monoclinic K2PbHfTe4 in No. 10 | DFT (PBEsol) (remark: doubtful: the gap is so narrow that the bands may be inverted) | me* 0.36 m_e
trigonal K2H2IBr3 in No. 156 | DFT (r2SCAN) | me* 0.45 m_e
trigonal ZrHf2S2Se4 in No. 156 | HSE06+D3(BJ) | me* 0.54 m_e
CsRbGeBr4 in I4mm | DFT (PBEsol) | me* 0.17 m_e
tetragonal AgHg2BTe4 in No. 82 | TASK (remark: doubtful: the gap is so narrow that the bands may be inverted) | me* 0.03 m_e
tetragonal LiTlS in No. 129 | hybrid DFT (HSE06) | me* 0.26 m_e
cubic LiAg3HfSe4 in No. 215 | DFT (PBEsol) | me* 0.24 m_e
cubic KPN2 in No. 227 | hybrid DFT (HSE06) | me* 0.47 m_e
rhombohedral Cd2YBiO6 in No. 146 | vdW-DF3-opt2 | me* 0.25 m_e
monoclinic NiSnSeS2 in No. 12 | DFT-LDA | me* 0.35 m_e
tetragonal Na2ZnGeTe4 in No. 82 | SCAN+rVV10 | me* 1.10 m_e
monoclinic ordered Mg0.25Zn0.75Te0.25Se0.75 in No. 6 | DFT (r2SCAN) | me* 0.15 m_e
rhombohedral CaBi2ZrO6 in No. 146 | r²SCAN+D3(BJ) | me* 0.92 m_e
Sn2GeSiO8 in Cmm2 | DFT (PBEsol) | me* 0.23 m_e
Mg2Cd2S3Se in P3m1 | HLE17 | me* 0.25 m_e
Zr4Rh4AsP3 in P-43m | DFT (PBEsol) (remark: doubtful) | me* 0.39 m_e
monoclinic ScYAl2N4 in No. 10 | WC (remark: doubtful) | me* 0.35 m_e
triclinic LuIn2AuO6 in No. 2 | vdW-DF-cx | me* 0.91 m_e
tetragonal CaZnTa2N2O4 in No. 121 | r²SCAN+D3(BJ) | me* 0.52 m_e
orthorhombic In3BP3Sb in No. 38 | hybrid DFT (HSE06) | me* 0.11 m_e
orthorhombic barium fluorotitanate (BaTiF6) in No. 67 | r²SCAN+D3(BJ) (remark: doubtful) | me* 7.39 m_e
Na3H2F in Immm | LDA (VWN) | me* 0.51 m_e
tetragonal ordered Ta0.5Nb0.5CoSi in No. 115 | TASK | me* 0.25 m_e
tetragonal RbScO2 in No. 122 | N12 | me* 0.48 m_e
orthorhombic SrPbO2 in No. 26 | DFT (r2SCAN) | me* 0.36 m_e
Li2B2ZrO6 in R-3m | DFT (PBEsol) | me* 0.77 m_e
monoclinic Mg4ZnCdS6 in No. 12 | DFT (r2SCAN) (remark: doubtful) | me* 0.35 m_e
CuAlSeTe in Cc | DFT (PBEsol) | me* 0.10 m_e
tetragonal ordered MgS0.8Te0.2 in No. 119 | hybrid DFT (HSE06) | me* 0.28 m_e
tetragonal magnesium tin nitride (MgSnN2) in No. 122 | HLE16 | me* 0.24 m_e
cubic ZnTiIrGa in No. 216 | TM | me* 1.69 m_e
orthorhombic ordered Cs0.5K0.5Na0.75Li0.25Te in No. 42 | vdW-DF2 | me* 0.22 m_e